Computed values

aqueous [NbO(OH)(H₂O)₄]²⁺ ion, distorted octahedral, S = 0 by ωB97M-V/SMD//B3LYP-D4 with no outer waters -> Wiberg bond index between niobium and the oxo oxygen 2.00, bond order between niobium and coordinated OH⁻ from Wiberg analysis 1.07, lowest Nb–OH2 Wiberg bond index 0.23, highest WBI among the Nb–H2O bonds 0.43